DFT results

A freestanding sheet of ordered InTe$_{0.5}$Se$_{0.375}$S$_{0.125}$ was studied in DFT-HSE06 (remark: doubtful: it includes the strain energy of another functional's geometry), where its energy of mixing from In2TeSe and In2TeS as such sheets equals -0.366 meV/atom.